r2SCAN+U predicts that MnO(SO4) (Pnma) has a bulk modulus of 95 GPa. DFT-HSE06 gives Li2SrBeF6 (F222) a net magnetic moment of 0.00 μB per atom.